Calculated properties

binary-encounter-Bethe (BEB) theory on Hartree-Fock orbitals with an ωB97M-V threshold run on gaseous PH(tBu), name: (tert-butyl)hydridophosphorus (remark: not checked against measurements) finished: total electron-impact ionization cross section at the peak = 14.6 Å², electron energy at the ionization cross section maximum = 70 eV
binary-encounter-Bethe (BEB) theory on Hartree-Fock orbitals with an ωB97M-V threshold run on gaseous BBr2, name: boron dibromide (remark: not checked against measurements) finished: total electron-impact ionization cross section at the peak = 9.59 Å², electron energy at the ionization cross section maximum = 62 eV
binary-encounter-Bethe (BEB) theory on Hartree-Fock orbitals with an ωB97M-V threshold run on gaseous SiF(OMe)2, name: fluorodimethoxosilicon (remark: not checked against measurements) finished: total electron-impact ionization cross section at the peak = 11.5 Å², electron energy at the ionization cross section maximum = 90 eV
binary-encounter-Bethe (BEB) theory on Hartree-Fock orbitals with an ωB97M-V threshold run on gaseous CuCl(NCMe), name: (acetonitrile)chlorocopper (remark: not checked against measurements; its ionization threshold is unsure; Hartree-Fock's electronic state may differ from DFT's) finished: total electron-impact ionization cross section at the peak = 12.1 Å², electron energy at the ionization cross section maximum = 87 eV
binary-encounter-Bethe (BEB) theory on Hartree-Fock orbitals with an ωB97M-V threshold run on gaseous MgF(OH), name: fluoro(hydroxo)magnesium (remark: not checked against measurements) finished: total electron-impact ionization cross section at the peak = 5.27 Å², electron energy at the ionization cross section maximum = 90 eV
binary-encounter-Bethe (BEB) theory on Hartree-Fock orbitals with an ωB97M-V threshold run on gaseous Mo(NtBu)2(NH2)2, name: diamidobis(tert-butylimido)molybdenum (remark: not checked against measurements; Hartree-Fock's electronic state may differ from DFT's) finished: total electron-impact ionization cross section at the peak = 34.3 Å², electron energy at the ionization cross section maximum = 77 eV
binary-encounter-Bethe (BEB) theory on Hartree-Fock orbitals with an ωB97M-V threshold run on gaseous SiOCl2, name: dichlorooxosilicon finished: total electron-impact ionization cross section at the peak = 9.69 Å²
binary-encounter-Bethe (BEB) theory on Hartree-Fock orbitals with an ωB97M-V threshold run on gaseous Mo(CO)4(SMe2), name: tetracarbonyl(dimethyl sulfide)molybdenum (remark: not checked against measurements; Hartree-Fock's electronic state may differ from DFT's) finished: total electron-impact ionization cross section at the peak = 24.8 Å², electron energy at the ionization cross section maximum = 82 eV
binary-encounter-Bethe (BEB) theory on Hartree-Fock orbitals with an ωB97M-V threshold run on gaseous HSCH2CH2SH, name: 1,2-ethanedithiol finished: total electron-impact ionization cross section at the peak = 13.0 Å²
binary-encounter-Bethe (BEB) theory on Hartree-Fock orbitals with an ωB97M-V threshold run on gaseous PH(NHMe)2, name: bis(methylamino)phosphine (remark: not checked against measurements) finished: total electron-impact ionization cross section at the peak = 14.1 Å², electron energy at the ionization cross section maximum = 73 eV
binary-encounter-Bethe (BEB) theory on Hartree-Fock orbitals with an ωB97M-V threshold run on gaseous BMeBr, name: bromo(methyl)boron (remark: not checked against measurements) finished: total electron-impact ionization cross section at the peak = 8.92 Å², electron energy at the ionization cross section maximum = 66 eV
binary-encounter-Bethe (BEB) theory on Hartree-Fock orbitals with an ωB97M-V threshold run on gaseous GeCl4(NMe3), name: tetrachloro(trimethylamine)germanium (remark: not checked against measurements) finished: total electron-impact ionization cross section at the peak = 25.0 Å², electron energy at the ionization cross section maximum = 73 eV
binary-encounter-Bethe (BEB) theory on Hartree-Fock orbitals with an ωB97M-V threshold run on gaseous MoCl3(NCMe), name: (acetonitrile)trichloromolybdenum (remark: not checked against measurements; Hartree-Fock's electronic state may differ from DFT's) finished: total electron-impact ionization cross section at the peak = 19.9 Å², electron energy at the ionization cross section maximum = 73 eV
binary-encounter-Bethe (BEB) theory on Hartree-Fock orbitals with an ωB97M-V threshold run on gaseous Rh(iPr-amd)(CO)2, name: dicarbonyl(N,N'-diisopropylacetamidinato)rhodium (remark: not checked against measurements; Hartree-Fock's electronic state may differ from DFT's) finished: total electron-impact ionization cross section at the peak = 33.9 Å², electron energy at the ionization cross section maximum = 82 eV
binary-encounter-Bethe (BEB) theory on Hartree-Fock orbitals with an ωB97M-V threshold run on gaseous Al(allyl)3, name: tris(allyl)aluminium (remark: not checked against measurements) finished: total electron-impact ionization cross section at the peak = 25.2 Å², electron energy at the ionization cross section maximum = 70 eV
binary-encounter-Bethe (BEB) theory on Hartree-Fock orbitals with an ωB97M-V threshold run on gaseous c-C4H7F, name: fluorocyclobutane finished: total electron-impact ionization cross section at the peak = 10.4 Å²
binary-encounter-Bethe (BEB) theory on Hartree-Fock orbitals with an ωB97M-V threshold run on gaseous Ge(OMe), name: methoxogermanium (remark: not checked against measurements) finished: total electron-impact ionization cross section at the peak = 8.08 Å², electron energy at the ionization cross section maximum = 68 eV
binary-encounter-Bethe (BEB) theory on Hartree-Fock orbitals with an ωB97M-V threshold run on gaseous Ti(OMe), name: methoxotitanium (remark: not checked against measurements; Hartree-Fock's electronic state may differ from DFT's; a ground state's spin is unsure) finished: total electron-impact ionization cross section at the peak = 8.93 Å², electron energy at the ionization cross section maximum = 70 eV
binary-encounter-Bethe (BEB) theory on Hartree-Fock orbitals with an ωB97M-V threshold run on gaseous Sn(OtBu)4, name: tetrakis(tert-butoxo)tin (remark: not checked against measurements) finished: total electron-impact ionization cross section at the peak = 50.4 Å², electron energy at the ionization cross section maximum = 80 eV
binary-encounter-Bethe (BEB) theory on Hartree-Fock orbitals with an ωB97M-V threshold run on gaseous LiI, name: lithium iodide (remark: not checked against measurements) finished: total electron-impact ionization cross section at the peak = 9.42 Å², electron energy at the ionization cross section maximum = 43 eV
binary-encounter-Bethe (BEB) theory on Hartree-Fock orbitals with an ωB97M-V threshold run on gaseous CI4, name: tetraiodomethane (remark: not checked against measurements) finished: total electron-impact ionization cross section at the peak = 22.7 Å², electron energy at the ionization cross section maximum = 54 eV
binary-encounter-Bethe (BEB) theory on Hartree-Fock orbitals with an ωB97M-V threshold run on gaseous AlH3(C2H4), name: (ethylene)trihydridoaluminium (remark: not checked against measurements) finished: total electron-impact ionization cross section at the peak = 9.69 Å², electron energy at the ionization cross section maximum = 62 eV
binary-encounter-Bethe (BEB) theory on Hartree-Fock orbitals with an ωB97M-V threshold run on gaseous Ru(dmbd)(CO)2, name: dicarbonyl(2,3-dimethylbutadiene)ruthenium (remark: not checked against measurements; Hartree-Fock's electronic state may differ from DFT's) finished: total electron-impact ionization cross section at the peak = 24.6 Å², electron energy at the ionization cross section maximum = 80 eV
binary-encounter-Bethe (BEB) theory on Hartree-Fock orbitals with an ωB97M-V threshold run on gaseous Al(OEt)3, name: triethoxoaluminium (remark: not checked against measurements) finished: total electron-impact ionization cross section at the peak = 22.7 Å², electron energy at the ionization cross section maximum = 82 eV
binary-encounter-Bethe (BEB) theory on Hartree-Fock orbitals with an ωB97M-V threshold run on gaseous IrH(PF3)2, name: hydridobis(trifluorophosphine)iridium (remark: not checked against measurements; Hartree-Fock's electronic state may differ from DFT's) finished: total electron-impact ionization cross section at the peak = 16.3 Å², electron energy at the ionization cross section maximum = 98 eV
binary-encounter-Bethe (BEB) theory on Hartree-Fock orbitals with an ωB97M-V threshold run on gaseous Rh(O2CH)2, name: bis(formato)rhodium (remark: not checked against measurements; Hartree-Fock's electronic state may differ from DFT's) finished: total electron-impact ionization cross section at the peak = 13.0 Å², electron energy at the ionization cross section maximum = 98 eV
binary-encounter-Bethe (BEB) theory on Hartree-Fock orbitals with an ωB97M-V threshold run on gaseous In(allyl)Me2, name: (allyl)dimethylindium (remark: not checked against measurements) finished: total electron-impact ionization cross section at the peak = 17.7 Å², electron energy at the ionization cross section maximum = 73 eV
binary-encounter-Bethe (BEB) theory on Hartree-Fock orbitals with an ωB97M-V threshold run on gaseous Co(O2CH), name: (formato)cobalt (remark: not checked against measurements; Hartree-Fock's electronic state may differ from DFT's) finished: total electron-impact ionization cross section at the peak = 7.25 Å², electron energy at the ionization cross section maximum = 96 eV
binary-encounter-Bethe (BEB) theory on Hartree-Fock orbitals with an ωB97M-V threshold run on gaseous Ta(O)H2, name: dihydridooxotantalum (remark: not checked against measurements; Hartree-Fock's electronic state may differ from DFT's) finished: total electron-impact ionization cross section at the peak = 6.84 Å², electron energy at the ionization cross section maximum = 74 eV
binary-encounter-Bethe (BEB) theory on Hartree-Fock orbitals with an ωB97M-V threshold run on gaseous CF3SF5, name: trifluoromethylsulfur pentafluoride (remark: its ionization threshold is unsure) finished: total electron-impact ionization cross section at the peak = 10.6 Å²
binary-encounter-Bethe (BEB) theory on Hartree-Fock orbitals with an ωB97M-V threshold run on gaseous TaCl, name: tantalum monochloride (remark: not checked against measurements; its ionization threshold is unsure; Hartree-Fock's electronic state may differ from DFT's; a ground state's spin is unsure) finished: total electron-impact ionization cross section at the peak = 8.63 Å², electron energy at the ionization cross section maximum = 60 eV
binary-encounter-Bethe (BEB) theory on Hartree-Fock orbitals with an ωB97M-V threshold run on gaseous Si(NEtMe)(OMe)2, name: (ethylmethylamido)dimethoxosilicon (remark: not checked against measurements) finished: total electron-impact ionization cross section at the peak = 21.2 Å², electron energy at the ionization cross section maximum = 80 eV